the formation of MoOCl2* and H2O* from MoO(OH)Cl2* and H* on Si-terminated MoSi2(10-11) (hexagonal phase) was studied in harmonic transition-state theory on optB88-vdW//rev-vdW-DF2 (remark: the same calculation in rev-vdW-DF2 missed its lab check on barriers), where its log10 of the site-normalized forward rate constant in s⁻¹ at unit coverages, 200 °C equals -4.4, its log10 of the site-normalized forward rate constant in s⁻¹ at unit coverages, 300 °C equals -1.3, its log10 of the site-normalized forward rate constant in s⁻¹ at unit coverages, 400 °C equals 0.8 and its log10 of the reverse rate constant in s⁻¹ at 300 °C, per site at unit coverages equals 2.2.
NO* + * → N* + O* on Al-terminated Al3Ta(110), with * a surface site was studied in harmonic transition-state theory on RPBE//rev-vdW-DF2, where its log10(k_f/s⁻¹) at 200 °C equals 9.9, its log10(k_f/s⁻¹) at 300 °C equals 10.4, its log10(k_f/s⁻¹) at 400 °C equals 10.8 and its log10 of the reverse rate constant in s⁻¹ at 300 °C, per site at unit coverages equals -15.7.
Within harmonic transition-state theory on r2SCAN+rVV10//rev-vdW-DF2, the reaction Ir(Me-amd)(CO)2* + O* → Ir(CH3NC(CH3)NCH2)(CO)2* + OH* on Ir(111) (Me-amd: N,N'-dimethylacetamidinate) (remark: the same calculation in rev-vdW-DF2 missed its lab check on barriers) is found to have a log10 of the site-normalized forward rate constant in s⁻¹ at unit coverages, 200 °C of -0.9, a log10 of the site-normalized forward rate constant in s⁻¹ at unit coverages, 300 °C of 1.3, a log10 of the site-normalized forward rate constant in s⁻¹ at unit coverages, 400 °C of 2.9 and a log10 of the reverse rate constant in s⁻¹ at 300 °C, per site at unit coverages of 1.7.
Al–Cl scission in adsorbed Al(CH3CH(CH2)CH3)2Cl yielding surface-bound Al(CH3CH(CH2)CH3)2 and Cl fragments on Al-terminated γ-TiAl(110) was studied in harmonic transition-state theory on rev-vdW-DF2 (remark: this method missed its lab check on barriers), where its log10(k_f/s⁻¹) at 200 °C equals 10.8, its log10(k_f/s⁻¹) at 300 °C equals 11.1, its log10(k_f/s⁻¹) at 400 °C equals 11.4, its log10 of the reverse rate constant in s⁻¹ at 300 °C, per site at unit coverages equals 11.8 and its log₁₀ of the surface reaction probability per collision from the gas phase at 300 °C equals 0.0.
the reaction NH* → H* + N* on Rh(111) precovered with 13.9 F per nm² (1.01 nm² cell) was studied in harmonic transition-state theory on r2SCAN+rVV10//rev-vdW-DF2 (remark: the same calculation in rev-vdW-DF2 missed its lab check on clean surfaces' barriers; the slab's lower magnetic state isn't used), where its log10(k_f/s⁻¹) at 200 °C equals -6.7, its log10(k_f/s⁻¹) at 300 °C equals -3.2 and its log10(k_f/s⁻¹) at 400 °C equals -0.7.
CH3CH2CH2CH2_ads → CH3CH2CH2CH_ads + H_ads on aluminum-terminated Al3Ti(110) was studied in harmonic transition-state theory on optB88-vdW//rev-vdW-DF2 (remark: the same calculation in rev-vdW-DF2 missed its lab check on barriers), where its log10(k_f/s⁻¹) at 200 °C equals 2.1, its log10(k_f/s⁻¹) at 300 °C equals 4.0, its log10(k_f/s⁻¹) at 400 °C equals 5.3 and its log10 of the reverse rate constant in s⁻¹ at 300 °C, per site at unit coverages equals 5.6.
Within harmonic transition-state theory on RPBE//rev-vdW-DF2, the reaction C2* → 2 C* on Si-terminated tetragonal WSi2(112) (remark: the surface itself rearranges) is found to have a log10(k_f/s⁻¹) at 200 °C of -6.2, a log10(k_f/s⁻¹) at 300 °C of -2.8, a log10(k_f/s⁻¹) at 400 °C of -0.4 and a log10 of the reverse rate constant in s⁻¹ at 300 °C, per site at unit coverages of 0.1.
H loss from cyclo[C(CH2CH3)CH2CH2CH2CHCH]* to the surface, giving cyclo[C(CH2CH3)CH2CH2CHCHCH]* + H*, on Ru(10-11) was studied in harmonic transition-state theory on r2SCAN+rVV10//rev-vdW-DF2 (remark: the same calculation in rev-vdW-DF2 missed its lab check on barriers), where its log10(k_f/s⁻¹) at 200 °C equals 12.9, its log10(k_f/s⁻¹) at 300 °C equals 12.9, its log10(k_f/s⁻¹) at 400 °C equals 13.0 and its log10 of the reverse rate constant in s⁻¹ at 300 °C, per site at unit coverages equals 6.3.
Within harmonic transition-state theory on r2SCAN+rVV10//rev-vdW-DF2, the reaction Al(CH3CH(CH2)CH3)2(acac)* → Al(CH3CH(CH2)CH3)2* + acac* on Al-terminated θ-CuAl2(001) (acac: acetylacetonate) (remark: the same calculation in rev-vdW-DF2 missed its lab check on barriers; DFT didn't follow the whole path) is found to have a log10(k_f/s⁻¹) at 200 °C of -0.9, a log10(k_f/s⁻¹) at 300 °C of 1.8, a log10(k_f/s⁻¹) at 400 °C of 3.7 and a log₁₀ of the surface reaction probability per collision from the gas phase at 300 °C of -1.6.
the reaction MoCp2Cl2* + Si(CH3)3* → MoCp2Cl* + SiCl(CH3)3* on Mo(110) was studied in harmonic transition-state theory on RPBE//rev-vdW-DF2 (remark: the barrier may be far too high, as the path may not begin at the reactant's lowest pose), where its log10 of the site-normalized forward rate constant in s⁻¹ at unit coverages, 200 °C equals -13.2, its log10 of the site-normalized forward rate constant in s⁻¹ at unit coverages, 300 °C equals -8.5, its log10 of the site-normalized forward rate constant in s⁻¹ at unit coverages, 400 °C equals -5.3 and its log10 of the reverse rate constant in s⁻¹ at 300 °C, per site at unit coverages equals -22.8.
Within harmonic transition-state theory on optB88-vdW//rev-vdW-DF2, the reaction Al(C2H5)(acac)* → Al(C2H5)* + acac* on Al-terminated RuAl(100) (acac: acetylacetonate) (remark: the same calculation in rev-vdW-DF2 missed its lab check on barriers; only an estimate, as no saddle converged) is found to have a log10(k_f/s⁻¹) at 200 °C of -8.6, a log10(k_f/s⁻¹) at 300 °C of -4.3, a log10(k_f/s⁻¹) at 400 °C of -1.2 and a log10 of the reverse rate constant in s⁻¹ at 300 °C, per site at unit coverages of 11.8.
the formation of CH2NH2* and H* from adsorbed CH3NH2 on (010)-oriented ScSi with Sc/Si surface termination (Miller indices for c < a < b) was studied in harmonic transition-state theory on r2SCAN+rVV10//rev-vdW-DF2 (remark: the same calculation in rev-vdW-DF2 missed its lab check on barriers; the program warned about an electronic state), where its log10(k_f/s⁻¹) at 200 °C equals 0.6, its log10(k_f/s⁻¹) at 300 °C equals 2.5 and its log10(k_f/s⁻¹) at 400 °C equals 3.9.
SiI3N(CH3)2* dissociation to N(CH3)2* + SiI3* on Mo3Si(110)-Si was studied in harmonic transition-state theory on r2SCAN+rVV10//rev-vdW-DF2 (remark: the same calculation in rev-vdW-DF2 missed its lab check on barriers; an adsorbate has partly split), where its log10(k_f/s⁻¹) at 200 °C equals 9.1, its log10(k_f/s⁻¹) at 300 °C equals 9.8 and its log10(k_f/s⁻¹) at 400 °C equals 10.3.
the bond-breaking step that turns adsorbed SiF4 into adsorbed SiF3 plus fluorine adatom on Si/Ti-terminated Ti5Si3(0001) was studied in harmonic transition-state theory on optB88-vdW//rev-vdW-DF2 (remark: the same calculation in rev-vdW-DF2 missed its lab check on barriers; the program warned about an electronic state; the barrier may be too low, as DFT didn't follow the whole path), where its log10(k_f/s⁻¹) at 200 °C equals 12.0, its log10(k_f/s⁻¹) at 300 °C equals 12.2, its log10(k_f/s⁻¹) at 400 °C equals 12.3, its log10 of the reverse rate constant in s⁻¹ at 300 °C, per site at unit coverages equals -1.1 and its log₁₀ of the surface reaction probability per collision from the gas phase at 300 °C equals 0.0.
CH2NH* ⟶ CHNH* + H* at the Si-terminated (011) facet of RhSi (MnP structure type, lattice constants b < a < c) was studied in harmonic transition-state theory on RPBE//rev-vdW-DF2, where its log10(k_f/s⁻¹) at 200 °C equals 6.3, its log10(k_f/s⁻¹) at 300 °C equals 7.5, its log10(k_f/s⁻¹) at 400 °C equals 8.4, its log10 of the reverse rate constant in s⁻¹ at 300 °C, per site at unit coverages equals 7.4 and its log₁₀ of the surface reaction probability per collision from the gas phase at 300 °C equals -4.0.
the elementary step SiCl2CH3* → SiClCH3* + Cl* on the Si-terminated (011) surface of IrSi (axes b < a < c) was studied in harmonic transition-state theory on r2SCAN+rVV10//rev-vdW-DF2 (remark: the same calculation in rev-vdW-DF2 missed its lab check on barriers), where its log10(k_f/s⁻¹) at 200 °C equals 12.3, its log10(k_f/s⁻¹) at 300 °C equals 12.3, its log10(k_f/s⁻¹) at 400 °C equals 12.4 and its log10 of the reverse rate constant in s⁻¹ at 300 °C, per site at unit coverages equals 6.6.
cyclo[CH(SiCl)CHCHCHCH]_ads → cyclo[CH(Si)CHCHCHCH]_ads + Cl_ads at the Co/Si-terminated CoSi2(110) surface was studied in harmonic transition-state theory on rev-vdW-DF2 (remark: this method missed its lab check on barriers), where its log10(k_f/s⁻¹) at 200 °C equals 8.3, its log10(k_f/s⁻¹) at 300 °C equals 9.4, its log10(k_f/s⁻¹) at 400 °C equals 10.2 and its log10 of the reverse rate constant in s⁻¹ at 300 °C, per site at unit coverages equals 8.7.
the reaction MoO(NH3)Cl2* → MoO(HCl)(NH2)Cl* on Mo/N-terminated β-Mo2N(001) was studied in harmonic transition-state theory on optB88-vdW//rev-vdW-DF2 (remark: the same calculation in rev-vdW-DF2 missed its lab check on barriers; only an estimate, as no saddle converged), where its log10(k_f/s⁻¹) at 200 °C equals -7.0, its log10(k_f/s⁻¹) at 300 °C equals -3.5, its log10(k_f/s⁻¹) at 400 °C equals -1.1 and its base-10 logarithm of the reverse reaction rate constant in s⁻¹ at 300 °C equals 8.1.
the reaction Rh(acac)3* → Rh(acac)2* + acac* on Al/Rh-terminated RhAl(110) (acac: acetylacetonate) was studied in harmonic transition-state theory on rev-vdW-DF2 (remark: this method missed its lab check on barriers; DFT didn't follow the whole path), where its log10(k_f/s⁻¹) at 200 °C equals 6.5, its log10(k_f/s⁻¹) at 300 °C equals 7.7, its log10(k_f/s⁻¹) at 400 °C equals 8.4, its log10 of the reverse rate constant in s⁻¹ at 300 °C, per site at unit coverages equals -12.6 and its log₁₀ of the surface reaction probability per collision from the gas phase at 300 °C equals -3.9.
Within harmonic transition-state theory on RPBE//rev-vdW-DF2, CHCCHCHCC(ads) → CHCCH(ads) + CHCC(ads) on PtSi(011) with Si termination, axes b < a < c is found to have a log10(k_f/s⁻¹) at 200 °C of -13.9, a log10(k_f/s⁻¹) at 300 °C of -9.1, a log10(k_f/s⁻¹) at 400 °C of -5.8 and a log10 of the reverse rate constant in s⁻¹ at 300 °C, per site at unit coverages of -2.2.
the reaction AlH2(N(CH3)2)* → AlH(N(CH3)2)* + H* on Al/Ir-terminated IrAl(110) was studied in harmonic transition-state theory on optB88-vdW//rev-vdW-DF2 (remark: the same calculation in rev-vdW-DF2 missed its lab check on barriers; a bond is so stretched that an adsorbate may be little more than its pieces), where its log10(k_f/s⁻¹) at 200 °C equals 12.2, its log10(k_f/s⁻¹) at 300 °C equals 12.5, its log10(k_f/s⁻¹) at 400 °C equals 12.6 and its log10 of the reverse rate constant in s⁻¹ at 300 °C, per site at unit coverages equals 9.8.
the reaction SiClI* → SiCl* + I* on Ni/Si-terminated NiSi(111) was studied in harmonic transition-state theory on RPBE//rev-vdW-DF2 (remark: the surface itself rearranges; a bond is so stretched that an adsorbate may be little more than its pieces; the saddle has no imaginary mode on a rigid slab; the barrier may be too low, as DFT didn't follow the whole path), where its log10(k_f/s⁻¹) at 200 °C equals 11.9, its log10(k_f/s⁻¹) at 300 °C equals 11.9 and its log10(k_f/s⁻¹) at 400 °C equals 11.9.
the bond-breaking step that turns adsorbed AlBrI into adsorbed AlI plus bromine adatom on Al/Sc-terminated Al3Sc(111) was studied in harmonic transition-state theory on RPBE//rev-vdW-DF2, where its log10(k_f/s⁻¹) at 200 °C equals 11.2, its log10(k_f/s⁻¹) at 300 °C equals 11.5, its log10(k_f/s⁻¹) at 400 °C equals 11.6 and its log10 of the reverse rate constant in s⁻¹ at 300 °C, per site at unit coverages equals 10.1.
Within harmonic transition-state theory on RPBE//rev-vdW-DF2, the fragmentation of the cyclic adsorbate C(CH2CH3)(SiI3)CHCHCHCH into ethyl-Cp and SiI3 adspecies on the silicon-terminated (111) facet of NiSi2 (remark: the reactant is unbound in this method, so this means little) is found to have a log10(k_f/s⁻¹) at 200 °C of 6.0, a log10(k_f/s⁻¹) at 300 °C of 7.4 and a log10(k_f/s⁻¹) at 400 °C of 8.4.
Within harmonic transition-state theory on rev-vdW-DF2, the reaction CHNH* → CNH* + H* on Si-terminated HfSi(210) (axes b < c < a) (remark: this method missed its lab check on barriers) is found to have a log10(k_f/s⁻¹) at 200 °C of 6.2, a log10(k_f/s⁻¹) at 300 °C of 7.5, a log10(k_f/s⁻¹) at 400 °C of 8.5 and a log10 of the reverse rate constant in s⁻¹ at 300 °C, per site at unit coverages of 9.6.
the reaction Ti(NH2)CpCl3* → Ti(HCl)Cp(NH)Cl2* on N/Ti-terminated TiN(100) was studied in harmonic transition-state theory on RPBE//rev-vdW-DF2 (remark: no saddle, and the path may rise further; a reactant or product has no intact minimum), where its log10(k_f/s⁻¹) at 200 °C equals -10.1, its log10(k_f/s⁻¹) at 300 °C equals -5.9 and its log10(k_f/s⁻¹) at 400 °C equals -2.9.
splitting of cyclo[CH(SiH2)CHCHCHCH]* into cyclopentadienyl* and SiH2* on CsCl-type RuSi(110) with mixed Ru/Si termination was studied in harmonic transition-state theory on optB88-vdW//rev-vdW-DF2 (remark: the same calculation in rev-vdW-DF2 missed its lab check on barriers), where its log10(k_f/s⁻¹) at 200 °C equals 6.2, its log10(k_f/s⁻¹) at 300 °C equals 7.7, its log10(k_f/s⁻¹) at 400 °C equals 8.7 and its log10 of the reverse rate constant in s⁻¹ at 300 °C, per site at unit coverages equals 11.2.
Within harmonic transition-state theory on rev-vdW-DF2, the reaction CNH* → CN* + H* on N-terminated ε-TaN(10-11) (remark: this method missed its lab check on barriers; a much lower path may exist) is found to have a log10(k_f/s⁻¹) at 200 °C of 2.7, a log10(k_f/s⁻¹) at 300 °C of 4.7, a log10(k_f/s⁻¹) at 400 °C of 6.1 and a log10 of the reverse rate constant in s⁻¹ at 300 °C, per site at unit coverages of -2.5.
Within harmonic transition-state theory on r2SCAN+rVV10//rev-vdW-DF2, the conversion of adsorbed H2O and adsorbed chlorine into adsorbed HCl and adsorbed OH on Ni(111) (remark: the same calculation in rev-vdW-DF2 missed its lab check on barriers) is found to have a log10 of the site-normalized forward rate constant in s⁻¹ at unit coverages, 200 °C of 0.6, a log10 of the site-normalized forward rate constant in s⁻¹ at unit coverages, 300 °C of 2.8, a log10 of the site-normalized forward rate constant in s⁻¹ at unit coverages, 400 °C of 4.3 and a log10 of the reverse rate constant in s⁻¹ at 300 °C, per site at unit coverages of 12.1.
Within harmonic transition-state theory on optB88-vdW//rev-vdW-DF2, the *Al(CH3CH(CH2)CH3)2 + *CoCl2 → *Al(CH3CH(CH2)CH3)2Cl + *CoCl step over the Al–Co-terminated CoAl (110) facet (remark: the same calculation in rev-vdW-DF2 missed its lab check on barriers; the program warned about an electronic state; the barrier may be too low, as DFT didn't follow the whole path) is found to have a log10 of the site-normalized forward rate constant in s⁻¹ at unit coverages, 200 °C of 9.0, a log10 of the site-normalized forward rate constant in s⁻¹ at unit coverages, 300 °C of 9.7, a log10 of the site-normalized forward rate constant in s⁻¹ at unit coverages, 400 °C of 10.1 and a log10 of the reverse rate constant in s⁻¹ at 300 °C, per site at unit coverages of 6.8.
Within harmonic transition-state theory on r2SCAN+rVV10//rev-vdW-DF2, the dissociation of adsorbed HF into adsorbed F and H on Al/Ni-terminated NiAl(110) (remark: the same calculation in rev-vdW-DF2 missed its lab check on barriers) is found to have a log10(k_f/s⁻¹) at 200 °C of 12.0, a log10(k_f/s⁻¹) at 300 °C of 12.0, a log10(k_f/s⁻¹) at 400 °C of 11.9, a log10 of the reverse rate constant in s⁻¹ at 300 °C, per site at unit coverages of 2.0 and a log₁₀ of the surface reaction probability per collision from the gas phase at 300 °C of -0.2.
Within harmonic transition-state theory on RPBE//rev-vdW-DF2, SiClCH3* decomposition to SiCH3* + Cl* on the Si termination of C49-TiSi2(021) in the a < c < b cell setting is found to have a log10(k_f/s⁻¹) at 200 °C of 9.6, a log10(k_f/s⁻¹) at 300 °C of 10.1, a log10(k_f/s⁻¹) at 400 °C of 10.5 and a log10 of the reverse rate constant in s⁻¹ at 300 °C, per site at unit coverages of 5.8.